Computed values

Q: What does DFT-HSE06 give for a Si dangling bond (backed by two Si and one O) near the interface of SiO2 on Si(001) (1.2 Å into the Si from interface 1, total charge +1, reaction: Si-H + H on an anion → bare Si + H2) (remark: one path at one site in one model; the reactants have a lower arrangement; this method missed its lab check)?
A: The E(initial) w.r.t. isolated neutral DB + gas-phase H₂ + hole at E_VBM(Si) is -0.67 eV.